Formula	Space group	Theory	Result
intermetallic ScRu3Sn2	No. 164	DFT-r2SCAN	electrons per atom (filled shells, Sc 3d) 1.8; band centre from the Fermi level (filled shells, Sc 3d) -2.14 eV; electrons per atom (filled shells, Ru 4d) 7.6; band centre from the Fermi level (filled shells, Ru 4d) -1.94 eV; electrons per atom (filled shells, Sn 5s) 1.2; band centre from the Fermi level (filled shells, Sn 5s) -8.36 eV
cadmium scandium protactinium oxide (Cd2ScPaO6)	No. 146	DFT-r2SCAN	electrons per atom (filled shells, Pa 5f) 1.5; band centre from the valence band top (filled shells, Pa 5f) -1.53 eV; electrons per atom (filled shells, O 2p) 4.9; band centre from the valence band top (filled shells, O 2p) -1.75 eV